DFT results

Q: What does PBEsol on HSE06 geometries give for Si on Hf's site next to interstitial H in HfO2 (Pca21) (charge 0, spin 1/2, about C1 symmetry) (remark: this charge is never the stable one; the electron may be partly the host's own)?
A: The total net spin on hydrogen atoms is 0.21 electrons, the total net spin on hafnium atoms is 0.05 electrons, the total net spin on oxygen atoms is 0.38 electrons and the total net spin on silicon atoms is 0.36 electrons.

Task: estimate the hybrid DFT (HSE06) result for Y on Zr's site next to interstitial H in monoclinic ZrO2 (P21/c) (charge +1, spin 1/2, about C1 symmetry) (remark: a lower, rearranged state exists).
Answer: total net spin on hydrogen atoms 0.00 electrons, total net spin on oxygen atoms 1.04 electrons, total net spin on yttrium atoms 0.01 electrons and total net spin on zirconium atoms -0.04 electrons

Task: estimate the PBEsol on HSE06 geometries result for interstitial H paired with La on the Hf site in zircon-type HfSiO4 (+1 charge state, S = 1/2, symmetry close to C1) (remark: the defect's images may have set the spin's place).
Answer: total net spin on hydrogen atoms 0.00 electrons, total net spin on hafnium atoms -0.01 electrons, total net spin on lanthanum atoms 0.01 electrons, total net spin on oxygen atoms 1.01 electrons and total net spin on silicon atoms -0.01 electrons